Computed values

## orthorhombic Co₃NiSi₈ [Fmmm, orthorhombic]
r²SCAN+rVV10 results
DOS within ~0.4 eV of E_F: 0.250 states/eV per atom

## trigonal ZrTe₂ [P-3m1, trigonal]
PBE results
DOS within ~0.4 eV of E_F: 0.352 states/eV per atom

## cubic MgCu₂ [Fd-3m, cubic]
PBEsol results
DOS within ~0.4 eV of E_F: 0.380 states/eV per atom

## monoclinic Ag₅CuSn₂ [P2₁/m, monoclinic], Bi replacing Sn (next to 11 Ag and 1 Cu), 12.5% Bi substitution
PBEsol results
remark: doubtful
DOS within ~0.4 eV of E_F: 0.277 states/eV per atom

## MoFeCo2P2 [P-62m], neutral N interstitial, 36-atom cell
PBE results
DOS within ~0.4 eV of E_F: 0.775 states/eV per atom
spin polarisation in the vicinity of the Fermi level: -20.26 %
net magnetic moment of the simulation cell (spin only): 13.4 μB
largest local magnetic moment (spin contribution): 1.784 μB

## Ti3Nb3Al2C4 [P-3m1], In substituting for Al, 25% In
optB88-vdW results
DOS within ~0.4 eV of E_F: 0.321 states/eV per atom

## cubic CrMo [Pm-3m, cubic]
PBE results
remark: doubtful
DOS within ~0.4 eV of E_F: 0.710 states/eV per atom
unscreened plasma energy averaged over polarisation directions: 5.767 eV
mean ρ_0 × λ over crystal directions: 7.853 10⁻¹⁶ Ω m²
mixing energy relative to Cr and Mo in the Im-3m structure: 53.84 meV/atom

## monoclinic Si₅C₄Ge [Cm, monoclinic], neutral vacant Si site (site 3 of 5), 30-atom supercell
r2SCAN results
DOS within ~0.4 eV of E_F: 0.200 states/eV per atom

## monoclinic SnPtS₂TeSe [Pm, monoclinic]
PBE+D3(BJ) results
DOS within ~0.4 eV of E_F: 0.252 states/eV per atom
ΔH_mix relative to SnPtS₂Se₂ (P3m1) and SnPtS₂Te₂ (P3m1): 7.003 meV/atom

## monoclinic Mn₃VAl₂B₄ [Cm, monoclinic]
LDA results
DOS within ~0.4 eV of E_F: 0.604 states/eV per atom

## NbS₂, nanosheet
PBEsol results
DOS within ~0.4 eV of E_F: 0.498 states/eV per atom
average in-plane Young's modulus of the sheet: 86.55 N/m

## orthorhombic Nb₂WCN₂ [Amm2, orthorhombic], Sb replacing Nb (next to 2 C and 4 N), 1/10 substitution
r²SCAN+SOC results
DOS within ~0.4 eV of E_F: 0.118 states/eV per atom

## orthorhombic Mo₃ReS₈ [Imm2, orthorhombic], neutral vacant Mo site (site 1 of 2), 24-atom supercell
r²SCAN+D3(BJ) results
DOS within ~0.4 eV of E_F: 0.429 states/eV per atom

## orthorhombic Si₂CGe [Pmm2, orthorhombic], O replacing C, 1/8 substitution
PBEsol+D3 results
DOS within ~0.4 eV of E_F: 0.099 states/eV per atom

## hexagonal TaC [P6₃mc, hexagonal], neutral vacant C site (site 2 of 2), 32-atom supercell
PBE results
DOS within ~0.4 eV of E_F: 0.423 states/eV per atom

## TiTaW2Mo4 [R-3m], Hf substituting for Ti, 1 in 4
LDA results
DOS within ~0.4 eV of E_F: 0.585 states/eV per atom

## hexagonal Pd₃Zn [P6₃/mmc, hexagonal], neutral vacant Zn site, 24-atom supercell
rev-vdW-DF2 results
remark: doubtful
DOS within ~0.4 eV of E_F: 0.912 states/eV per atom

## hexagonal NbMoS₂Se₂ [P-6m2, hexagonal]
PBE+D3(BJ) results
remark: doubtful
DOS within ~0.4 eV of E_F: 0.422 states/eV per atom

## orthorhombic TiMo₂CrB₄ [Amm2, orthorhombic], neutral vacant Mo site, 24-atom supercell
AM05 results
DOS within ~0.4 eV of E_F: 0.472 states/eV per atom

## monoclinic Mg₃Ni₁₈Pt₂B₆ [Cm, monoclinic], dopants on mutually distant sites
PBE results
remark: doubtful
DOS within ~0.4 eV of E_F: 0.714 states/eV per atom

## orthorhombic Ru₄IrCu₃Al₆ [Amm2, orthorhombic], Sn replacing Al (site 2 of 6), 8.33% Sn substitution
PBEsol results
DOS within ~0.4 eV of E_F: 0.500 states/eV per atom

## cubic MgCu₄Sn [F-43m, cubic], neutral vacant Mg site, 24-atom supercell
PBEsol results
DOS within ~0.4 eV of E_F: 0.332 states/eV per atom

## monoclinic Ta₂Mo₂S₇Te [Cm, monoclinic], As replacing S (site 1 of 7), 14.3% As substitution
r²SCAN+rVV10 results
DOS within ~0.4 eV of E_F: 0.485 states/eV per atom

## orthorhombic NbB₂ [Cmmm, orthorhombic]
PBEsol results
DOS within ~0.4 eV of E_F: 0.325 states/eV per atom
unscreened plasma energy averaged over polarisation directions: 8.478 eV
mean ρ_0 × λ over crystal directions: 6.069 10⁻¹⁶ Ω m²

## orthorhombic IrPtGe₂ [Pmn2₁, orthorhombic], (100) surface, 7.4-Å-thick slab
PBEsol results
DOS within ~0.4 eV of E_F: 0.521 states/eV per atom

## PbRe2O6 [R-3m], neutral O interstitial, 27-atom cell
PBE results
DOS within ~0.4 eV of E_F: 0.304 states/eV per atom

## rhombohedral Sc₃BIn [R-3m, rhombohedral]
TPSS results
remark: doubtful
DOS within ~0.4 eV of E_F: 0.811 states/eV per atom

## trigonal Hf₂SSe₂Te [P3m1, trigonal], As replacing Te, 1/4 substitution
r2SCAN results
remark: doubtful: the average over energy may be far from the value at the Fermi level itself, and can even change the other way
DOS within ~0.4 eV of E_F: 0.130 states/eV per atom

## orthorhombic ZrTiSi₄ [F222, orthorhombic]
PBE results
DOS within ~0.4 eV of E_F: 0.353 states/eV per atom

## Fe7Co5NiPt [Amm2]
PBE results
DOS within ~0.4 eV of E_F: 0.845 states/eV per atom
spin polarisation in the vicinity of the Fermi level: -61.47 %
largest local magnetic moment (spin contribution): 2.867 μB

## tetragonal KNa₃Cu₄Mo₄N₈ [I-4m2, tetragonal]
PBE results
DOS within ~0.4 eV of E_F: 0.554 states/eV per atom

## orthorhombic Li₄Fe₄PAs₃ [Amm2, orthorhombic]
PBE results
DOS within ~0.4 eV of E_F: 0.619 states/eV per atom